Calculated properties

r2SCAN+U+rVV10 predicts that TlFeBr3 (Imma) has a largest atomic magnetic moment of 3.59 μB, a magnetic polarization J of 0.00 T and a min(E_non-FM) − E_FM of -60 meV per magnetic atom.
r²SCAN gives MgRh₂Tl (Cmmm) a V/N of 16.2 Å3/atom.
r2SCAN+U gives Rh2O3(II)-type Cr₂O₃ a formation energy of -2.33 eV per atom. As measured, Cr2O3 (hexagonal, R-3c) has a formation enthalpy of -1128.4 kJ/mol (298 K).
r2SCAN+U gives Na₂NiO₄Si (Pc) a calculated density of 3.25 g/cm^3 and an energy relative to competing phases of 69 meV atom⁻¹.
r2SCAN+rVV10 gives hexagonal perovskite H₃MgRb a calculated density of 2.66 g/cm^3, an energy relative to competing phases of -19 meV atom⁻¹ and a cohesive energy of the solid of 2.29 eV per atom.
r2SCAN+rVV10 predicts that ZrSnMo2S6 (P6322) has a V/N of 20.8 Å3/atom.
r2SCAN+U predicts that ordered Na₀.₇₅Li₁.₂₅FeO₃ (C2) has a V/N of 9.5 Å3/atom.
r2SCAN+U with independent particles and HSE06's gap, at 589 nm gives FeKMo₂O₈ (P-3m1) (gap: HSE06, wavelength: 589, thickness: 500) an index of refraction at λ = 589 nm (if hν is below the direct bandgap) of 1.99 and a double refraction at 589 nm (if that is longer than the direct-gap wavelength) of 0.016.
r2SCAN+rVV10 gives CdIn₂PbTe₄ (C2) a formation energy of -0.42 eV per atom.
r²SCAN gives NaGaH2 (Pnma) a V/N of 14.4 Å3/atom.
r2SCAN+U gives LiCoSO3F3 (P-1) (remark: the magnetic order is undecided) a net spin moment of 0.33 μB per atom.
PBE predicts that Be₃Mn₂Si (P6₃/mmc) has a net spin moment of 0.58 μB per atom.
HSE06 with spin-orbit coupling gives Lu2Cd3S6 (C2/m) an E_g,dir − E_g (HSE06+SOC) of 0.00 eV and a spin–orbit lowering of the HSE06 gap E_g of 0.00 eV.
r2SCAN+rVV10 gives AgBi2O2Br3 (I4/mmm) a calculated density of 7.48 g/cm^3, a cohesive energy of the solid of 3.36 eV per atom and a DOS at E_F of 0.038 per eV per atom.
r2SCAN+U+rVV10 predicts that Mn(OH)Cl (Pmn21) has a largest atomic magnetic moment of 4.24 μB, a magnetic polarization J of 0.00 T and a min(E_non-FM) − E_FM of -29.6 meV per magnetic atom.
r2SCAN+rVV10 predicts that MnPO4 (C2/c) has a largest atomic magnetic moment of 3.24 μB, a magnetic polarization J of 0.72 T and a min(E_non-FM) − E_FM of 3 meV per magnetic atom.
PBE predicts that Br₆K₂Re (P2₁/c) has a net spin moment of 0.00 μB per atom.
r2SCAN+rVV10 predicts that AuCl₆CuK₂ (P2₁) has a V/N of 24.6 Å3/atom.
r2SCAN+U gives Mn₇O₁₉Sr₇ (P2/m) a formation energy of -2.57 eV per atom.
PBE predicts that Ag2BaTe2 (Pnma) has a formation energy of -0.80 eV per atom.
r²SCAN gives CrFe2Ni (P4/mmm) a calculated density of 7.92 g/cm^3, an energy relative to competing phases of 78 meV atom⁻¹, a cohesive energy of the solid of 4.35 eV per atom and a DOS at E_F of 0.36 per eV per atom.
r²SCAN predicts that Zr2B2P (P-6m2) has a net spin moment of 0.00 μB per atom.
r2SCAN+rVV10 predicts that ClOSc (Pmmn) has a calculated energy gap of a single layer in vacuum of 4.83 eV.
PBE gives BaSnTeO6 (P312) a net spin moment of 0.00 μB per atom.
r²SCAN predicts that AlBa₂CuMn₂P₄ (P4₂/nmc) has a net spin moment of 0.00 μB per atom.
r2SCAN+U predicts that ZnMnTi2O6 (R3) has a formation energy of -2.75 eV per atom.
r²SCAN predicts that Cd2InGe2N5 (C2221) has a formation energy of -0.08 eV per atom.
r²SCAN predicts that BaLi₂O₃ (P4/mmm) has a modulus of rigidity of 42 GPa and a modulus of elasticity of 105 GPa.
PBE gives double perovskite Cs₂F₆InK a net spin moment of 0.00 μB per atom.
r2SCAN+U predicts that MnNaO₃Sb (P-1) has a calculated E_gap of 2.92 eV.
r2SCAN+U predicts that tusionite (B₂MnO₆Sn) has a modulus of rigidity of 73 GPa and a modulus of elasticity of 189 GPa.
r²SCAN gives BiClFeS₂ (Pnma) a formation energy of -0.65 eV per atom.